Simulation summary

| crystal | symmetry | theory | result |
|---|---|---|---|
| hexagonal FeMnGe$_2$ | P6/mmm | r2SCAN | crystal density 7.14 g/cm³; decomposition energy (negative if stable) 77 meV atom⁻¹; atomization energy per atom 3.95 eV atom⁻¹; D(E$_F$) 0.41 per eV per atom |
| triclinic Cu$_3$Si$_2$Bi$_3$ | P1 | r2SCAN+rVV10 | crystal density 8.33 g/cm³; decomposition energy (negative if stable) 74 meV atom⁻¹; atomization energy per atom 3.68 eV atom⁻¹; D(E$_F$) 0.19 per eV per atom |
| In2RuMoSe6 | P-1 | r2SCAN+rVV10 | crystal density 6.13 g/cm³; decomposition energy (negative if stable) 238 meV atom⁻¹; atomization energy per atom 3.83 eV atom⁻¹; D(E$_F$) 0.27 per eV per atom |
| monoclinic Sn$_2$Al$_2$BeN$_4$ | P2$_1$/m | r2SCAN+rVV10 | crystal density 5.10 g/cm³; decomposition energy (negative if stable) 75 meV atom⁻¹; atomization energy per atom 5.08 eV atom⁻¹; D(E$_F$) 0.04 per eV per atom |
| Ag3AlP2 | P21 | r2SCAN+rVV10 | crystal density 6.11 g/cm³; decomposition energy (negative if stable) 74 meV atom⁻¹; atomization energy per atom 3.57 eV atom⁻¹; D(E$_F$) 0.13 per eV per atom |
| hexagonal Sn$_2$Ca | P6$_3$/mmc | r2SCAN+rVV10 | crystal density 4.89 g/cm³; decomposition energy (negative if stable) 93 meV atom⁻¹; atomization energy per atom 3.52 eV atom⁻¹; D(E$_F$) 0.41 per eV per atom |
| triclinic Sc$_2$SbS$_5$ | P$\bar{1}$ | r2SCAN+rVV10 | crystal density 3.43 g/cm³; decomposition energy (negative if stable) 97 meV atom⁻¹; atomization energy per atom 4.71 eV atom⁻¹ |
| Co2FeSi | Fm-3m | r2SCAN | crystal density 7.63 g/cm³; decomposition energy (negative if stable) -43 meV atom⁻¹; atomization energy per atom 5.11 eV atom⁻¹; D(E$_F$) 0.17 per eV per atom |
| triclinic Ti$_2$Cu$_2$O$_5$ | P$\bar{1}$ | r2SCAN | crystal density 4.67 g/cm³; decomposition energy (negative if stable) 37 meV atom⁻¹; atomization energy per atom 5.84 eV atom⁻¹ |
| tetragonal Sn$_2$Au$_7$Cs$_9$ | P$\bar{4}$2m | r2SCAN | crystal density 5.84 g/cm³; decomposition energy (negative if stable) 87 meV atom⁻¹; atomization energy per atom 2.31 eV atom⁻¹ |
| tetragonal ZnPd$_5$Ni$_2$ | I4/mmm | r2SCAN | crystal density 10.80 g/cm³; decomposition energy (negative if stable) 37 meV atom⁻¹; atomization energy per atom 4.06 eV atom⁻¹; D(E$_F$) 0.80 per eV per atom |
| tetragonal MnAcNdLaPO$_3$Te | P4/nmm | HSE06 | crystal density 6.80 g/cm³; decomposition energy (negative if stable) 5 meV atom⁻¹ |